{"formula": "CeZr", "sg": "R-3m, no. 166", "case": "+0.5% biaxial strain parallel to (0001)", "xc": "revTPSS", "mean density of states in a window of roughly ±0.2 eV centred on EF [states/eV per atom]": 2.229, "⟨vF⟩ [10⁵ m/s]": 2.832}